Task: estimate the r2SCAN+rVV10 result for CuBaSbSe3 (P2_1/m, no. 11).
Answer: formation energy -0.95 eV per atom

Q: What does DFT-r2SCAN give for the Ni-Cu-Zn compound Ni4Cu3Zn2 (C2/m, no. 12)?
A: The formation energy is -0.08 eV per atom.

Q: What does DFT-r2SCAN give for the Ba-Sr-Au compound Ba4SrAu3 (Cc, no. 9)?
A: The formation energy is -0.62 eV per atom.

Task: estimate the DFT-r2SCAN result for Y6Ge2As3Se (C2/m, no. 12).
Answer: formation energy -1.57 eV per atom

Q: What does r2SCAN+U give for nickel iridium oxide (NiIr2O6) (P4_2/mnm, no. 136)?
A: The formation energy is -1.05 eV per atom.

Q: What does r2SCAN+rVV10 give for niobium vanadium molybdenum telluride (NbV2MoTe8) (Pmm2, no. 25)?
A: The formation energy is -0.41 eV per atom.

Measurements on SnF2 (monoclinic, C2/c) find a formation enthalpy of -649 kJ/mol.
Task: estimate the r2SCAN+rVV10 result for SnF2 (C2/m).
Answer: formation energy -2.40 eV per atom

Q: What does DFT-r2SCAN give for Hf3NiAl2C (Fd-3m)?
A: The formation energy is -0.77 eV per atom.

Q: What does DFT-r2SCAN give for gadolinium iron cobalt silicide (Gd2FeCoSi2) (P-4m2, no. 115)?
A: The formation energy is -0.58 eV per atom.

Q: What does DFT-r2SCAN give for lanthanum lutetium oxide (LaLuO2) (R-3m, no. 166)?
A: The formation energy is -3.12 eV per atom.

Task: estimate the r2SCAN+U+rVV10 result for cesium thallium molybdenum chloride (CsTlMoCl6) (P312, no. 149).
Answer: formation energy -1.36 eV per atom

Task: estimate the DFT-r2SCAN result for the Hf-V-Pd compound HfVPd14 (P4/mmm, no. 123).
Answer: formation energy -0.31 eV per atom